Calculated properties

According to LDA, InGaAs$_2$O$_8$ (space group P$\bar{1}$, No. 2) has a hole eff. mass (directional harmonic avg.) of 1.742 mₑ.

At the PBEsol level, InAl$_3$As$_2$Sb$_2$ (space group Pm, No. 6) shows a hole eff. mass (directional harmonic avg.) of 0.172 mₑ, an arithmetic mean of the Voigt and Reuss shear moduli of 29.53 GPa, a modulus of elasticity (Hill average) of 75.80 GPa, a frequency of the highest optical mode at Γ in the computed cell of 351.1 1/cm, a polycrystalline Poisson's ratio ν (Hill average) of 0.283 and a Vickers hardness predicted by an empirical model of 4.460 GPa.

At the N12 level, RaAl$_2$H$_6$ (space group R3m, No. 160) (remark: doubtful) shows a hole eff. mass (directional harmonic avg.) of 1.326 mₑ.

At the TASK level, Ag$_3$TiF$_7$ (space group R3m, No. 160) (remark: doubtful) shows a hole eff. mass (directional harmonic avg.) of 4.307 mₑ.

According to r²SCAN, AlAsS$_3$Se (space group P1, No. 1) (remark: doubtful) has a hole eff. mass (directional harmonic avg.) of 1.332 mₑ.

According to PBEsol, Na$_2$LaYSe$_4$ (space group P2/m, No. 10) has a hole eff. mass (directional harmonic avg.) of 0.512 mₑ, an arithmetic mean of the Voigt and Reuss shear moduli of 23.50 GPa, a modulus of elasticity (Hill average) of 58.58 GPa, a polycrystalline Poisson's ratio ν (Hill average) of 0.246 and a longitudinal sound velocity v$_l$ (polycrystalline) of 3.875 km/s.

At the rVV10 level, SiBiSe$_3$ (space group P$\bar{3}$1m, No. 162) shows a hole eff. mass (directional harmonic avg.) of 0.309 mₑ, an arithmetic mean of the Voigt and Reuss shear moduli of 12.72 GPa, a modulus of elasticity (Hill average) of 33.19 GPa, a C11 of 70.37 GPa and a C12 of 27.94 GPa.

According to EV93, Mg$_2$Cd$_4$S$_3$Se$_3$ (space group P2/m, No. 10) (remark: doubtful) has a hole eff. mass (directional harmonic avg.) of 0.399 mₑ.

At the r²SCAN level, HgGa2PbCl4 (space group C2/m) shows a hole eff. mass (directional harmonic avg.) of 0.636 mₑ.

At the r²SCAN+D3(BJ)-ATM level, MgYNO (space group Pmc2$_1$, No. 26) (remark: doubtful) shows a hole eff. mass (directional harmonic avg.) of 0.564 mₑ.

According to PBEsol, NaLi$_2$P (space group R3m, No. 160) (remark: doubtful) has a hole eff. mass (directional harmonic avg.) of 0.370 mₑ.

At the SG4 level, CdZn$_4$Te$_5$ (space group Imm2, No. 44) shows a hole eff. mass (directional harmonic avg.) of 0.210 mₑ.

At the r²SCAN+D3(BJ)-ATM level, CuAg2Al3S6 (space group C2) shows a hole eff. mass (directional harmonic avg.) of 0.767 mₑ.

According to optB86b-vdW, In$_6$Te$_3$Se$_2$S (space group P1, No. 1) has a hole eff. mass (directional harmonic avg.) of 0.236 mₑ.

At the PBEsol level, Al$_3$PAs$_2$ (space group Imm2, No. 44) shows a hole eff. mass (directional harmonic avg.) of 0.270 mₑ, an arithmetic mean of the Voigt and Reuss shear moduli of 41.30 GPa, a modulus of elasticity (Hill average) of 105.1 GPa, a polycrystalline Poisson's ratio ν (Hill average) of 0.273 and a Vickers hardness predicted by an empirical model of 6.237 GPa.

According to LAK, Rb$_3$AuI$_2$ (space group Immm, No. 71) has a hole eff. mass (directional harmonic avg.) of 3.712 mₑ.

According to LAK, CaHfN2 (space group I-42d) has a hole eff. mass (directional harmonic avg.) of 1.385 mₑ.

At the PBEsol level, HfSn$_2$GeO$_8$ (space group C2/m, No. 12) shows a hole eff. mass (directional harmonic avg.) of 1.594 mₑ, an arithmetic mean of the Voigt and Reuss shear moduli of 98.91 GPa, a modulus of elasticity (Hill average) of 255.8 GPa, a polycrystalline Poisson's ratio ν (Hill average) of 0.293 and a longitudinal sound velocity v$_l$ (polycrystalline) of 6.753 km/s.

At the r²SCAN+D3(BJ)-ATM level, ScAg$_2$GaS$_4$ (space group I$\bar{4}$, No. 82) shows a hole eff. mass (directional harmonic avg.) of 2.133 mₑ.

According to r²SCAN+D3(BJ)-ATM, AlIn2GaS2Se4 (space group P1) has a hole eff. mass (directional harmonic avg.) of 1.259 mₑ.

According to r²SCAN+SOC, Ag$_2$TiCl$_6$ (space group R$\bar{3}$, No. 148) has a hole eff. mass (directional harmonic avg.) of 3.966 mₑ.

At the mBJ level, Al$_2$CO (space group R$\bar{3}$m, No. 166) shows a hole eff. mass (directional harmonic avg.) of 0.700 mₑ.

At the r²SCAN level, MgHgS$_2$ (space group R$\bar{3}$m, No. 166) shows a hole eff. mass (directional harmonic avg.) of 1.055 mₑ.

According to r²SCAN, InAl$_2$NP$_2$ (space group P3m1, No. 156) has a hole eff. mass (directional harmonic avg.) of 0.304 mₑ.